Calculated properties

reaction Si3H8* → SiH3SiH2SiH2* + H* on Si-terminated NbSi2(10-12) precovered with 7.8 CH3 per nm², periodic surface cell of 1.53 square nanometres by harmonic transition-state theory on RPBE//rev-vdW-DF2 (remark: the surface itself rearranges; an adsorbed state may be short-lived; may include a further rebuilding of the surface; getting through the layer probably has a higher barrier) → lg(k_rev/s⁻¹) at 300 °C, site-normalised, unit coverages 10.3